Simulation summary

| compound | space group | functional | calculated Eg [eV] |
|---|---|---|---|
| monoclinic MnNaF₅ | C2/c, #15 | r2SCAN+U | 2.34 |